Calculated properties

molybdenum nitride Mo₂N in I4₁/amd, No. 141, suspended (101)-oriented film, 1.12 nm in thickness,, thickness 18 atomic layers, molybdenum outermost on each face, cut 0.94 Å above the subsurface Mo/N layer, 300 K, current flow in the [010] direction, resolved by atomic-sphere projection
functional: r2SCAN
share of the ballistic conductance (layer 1 from the top, Mo): 11.6 %
share of the ballistic conductance (layer 2 from the top, Mo): 6.0 %
share of the ballistic conductance (layer 3 from the top, N): 1.6 %
share of the ballistic conductance (layer 4 from the top, N): 0.8 %
share of the ballistic conductance (layer 5 from the top, Mo): 6.2 %
share of the ballistic conductance (layer 6 from the top, Mo): 7.0 %